At the r2SCAN level, antiperovskite Mn₃NZn shows a mean separation ⟨d⟩ between nitrogen and its 6 closest neighbors of 1.976 Å.
At the r2SCAN level, C₃Mn₈N [C2/m] shows a mean separation ⟨d⟩ between nitrogen and its 6 closest neighbors of 1.961 Å and a mean separation ⟨d⟩ between carbon and its 6 closest neighbors of 1.972 Å.